First-principles data

Y2CuO4 (I4/mmm) | r2SCAN+U | hull distance: 37 meV atom⁻¹ | density ρ: 5.88 g/cm3
CaMg14VO16 (Pmmm) | r2SCAN+U | hole effective mass along [001]: 17 m_e | a-axis hole mass mh,a: 39 m_e
intermetallic CaLaAg4 (F-43m) | r2SCAN meta-GGA | ωp: 3.87 eV | square root of the mean-square Fermi velocity: 4.67 ×10⁵ m/s | product of resistivity and mean free path: 15.8 ×10⁻¹⁶ Ω m²
Rb2OsBr2Cl4 (Fmmm) | r2SCAN+rVV10 | electron DOS effective mass: 8.4 m_e | effective DOS Nc (T = 300 K): 6.1e+20 per cm³ | energy distance to the next-lowest conduction band with the same spin orientation: 0.01 eV | hole mass: 2.2 m_e | density of states effective mass of holes: 3.3 m_e | valence-band effective DOS at 300 K: 1.5e+20 per cm³
β-Cu2As2O7 | r2SCAN+U | computed direct gap Eg^dir: 2.57 eV
HfZr2TaN4 (hafnium zirconium tantalum nitride) (P2/m) | r2SCAN meta-GGA | ωp: 8.25 eV | square root of the mean-square Fermi velocity: 9.31 ×10⁵ m/s | product of resistivity and mean free path: 6.97 ×10⁻¹⁶ Ω m² | lowest plasma frequency ωp: 7.66 eV | ħω_p (max): 8.55 eV | resistivity scaling figure of merit ρλ for the best axis: 6.57 ×10⁻¹⁶ Ω m²
BeCN2 (I-42d) | r2SCAN meta-GGA | ΔHf: -0.53 eV per atom
ScRu2Ga (P4/mmm) | r2SCAN meta-GGA | dNN(Ru–Ga): 2.62 Å | dNN(Sc–Ru): 2.76 Å